DFT results

Q: What does rev-vdW-DF2 give for a neighbouring Re_Mo + O_Te defect pair in a free-standing 2H-MoTe<sub>2</sub> monolayer (remark: not checked against measurements)?
A: The binding energy of the complex (neutral defects, isolated defects minus complex) is -0.08 eV.

Q: What does PBEsol give for Si–vacancy pair on the Mo sublattice in MoSi<sub>2</sub> [I4/mmm, tetragonal] (remark: not checked against measurements; may not be converged with the cell's size)?
A: The binding energy of the complex (Mo vacancy and Si on Mo's site, isolated defects minus complex) is 0.34 eV.